According to r2SCAN+rVV10, SiMe3F adsorbed on bare monoclinic ZrO2(-111) (coverage 0.75 per nm², intact) (remark: at best metastable, as a reacted form is lower in r2SCAN+rVV10) has a total Bader charge summed over the adsorbate atoms, net of nuclear charge of 0.00 e and a VL shift upon adsorption of -0.82 eV.